Calculated properties

IrZnGa (Fdd2) was studied in r2SCAN, where its net magnetic moment μ equals 0.00 μ_B/atom.
TaO2Br (Cmcm) was studied in r2SCAN, where its net magnetic moment μ equals 0.00 μ_B/atom.
Within r2SCAN, SrY2B15H2 (I4/mmm, no. 139) is found to have a net magnetic moment μ of 0.00 μ_B/atom.
Cu13Al2SnS16 (Cm) was studied in r2SCAN, where its net magnetic moment μ equals 0.00 μ_B/atom.
Pb2HfTiO6 (R3, no. 146) was studied in HSE06, where its net magnetic moment μ equals 0.00 μ_B/atom.
Co7Pt (P-6m2) was studied in r2SCAN, where its net magnetic moment μ equals 1.64 μ_B/atom.
Cs2Al7Sb5 (P-4m2, no. 115) was studied in HSE06, where its net magnetic moment μ equals 0.00 μ_B/atom.
Within r2SCAN, CaPtSn2O6 (Cmmm, no. 65) is found to have a net magnetic moment μ of 0.00 μ_B/atom.
Within r²SCANh, Zn3ZrTi2N6 (Pna21) is found to have a net magnetic moment μ of 0.00 μ_B/atom.
CoBO3 (R-3c) was studied in r²SCANh, where its net magnetic moment μ equals 0.00 μ_B/atom.
Within r²SCAN+U, NiTiO4 (I4_1md, no. 109) is found to have a net magnetic moment μ of 0.00 μ_B/atom.
Fe5Co5Al6Si4 (I-4, no. 82) was studied in r2SCAN, where its net magnetic moment μ equals 0.00 μ_B/atom.
InSnS2 (P4/mmm, no. 123) was studied in r²SCAN+rVV10, where its net magnetic moment μ equals 0.00 μ_B/atom.
Within r2SCAN, RbBa2Al5Si3O16 (P1) is found to have a net magnetic moment μ of 0.00 μ_B/atom.
LiSc(TeO3)2 (R3) was studied in r²SCAN+D4, where its net magnetic moment μ equals 0.00 μ_B/atom.
Within r2SCAN, YPaO4 (I41/amd) is found to have a net magnetic moment μ of 0.00 μ_B/atom.
Within r2SCAN, CaWN2 (P21/m) is found to have a net magnetic moment μ of 0.00 μ_B/atom.
KTlIn2Te4 (I422, no. 97) was studied in r²SCAN+rVV10, where its net magnetic moment μ equals 0.00 μ_B/atom.
Within r²SCAN+rVV10, TlSbO3 (P6_322, no. 182) is found to have a net magnetic moment μ of 0.00 μ_B/atom.
Mg2HfZr3N6 (P3m1, no. 156) was studied in r2SCAN, where its net magnetic moment μ equals 0.00 μ_B/atom.
Within r2SCAN, WO3 (P3, no. 143) is found to have a net magnetic moment μ of 0.00 μ_B/atom.
NaPb2LaSnSe5 (Cm) was studied in SCAN, where its net magnetic moment μ equals 0.00 μ_B/atom.
YIn2 (I41/amd) was studied in r2SCAN, where its net magnetic moment μ equals 0.00 μ_B/atom.
As2Te (R-3, no. 148) was studied in HSE06+D3, where its net magnetic moment μ equals 0.00 μ_B/atom.
CsKPdP2 (Cmcm, no. 63) was studied in r²SCAN+rVV10, where its net magnetic moment μ equals 0.00 μ_B/atom.
NiGa12O19 (C2/m, no. 12) was studied in r2SCAN, where its net magnetic moment μ equals 0.00 μ_B/atom.
Within HSE06+D3, RbInBr2 (Pnma) is found to have a net magnetic moment μ of 0.00 μ_B/atom.
FeCo2Ni3Pt3 (Pmmm, no. 47) was studied in r2SCAN, where its net magnetic moment μ equals 1.23 μ_B/atom.
SrScRhO4 (Pnma, no. 62) was studied in r2SCAN, where its net magnetic moment μ equals 0.00 μ_B/atom.
K2TeS2 (Cmc2_1, no. 36) was studied in r²SCAN+rVV10, where its net magnetic moment μ equals 0.00 μ_B/atom.
ZrMo2 Laves phase was studied in r2SCAN, where its net magnetic moment μ equals 0.00 μ_B/atom.
Within r²SCAN+rVV10, TlBi (Pmma, no. 51) is found to have a net magnetic moment μ of 0.00 μ_B/atom.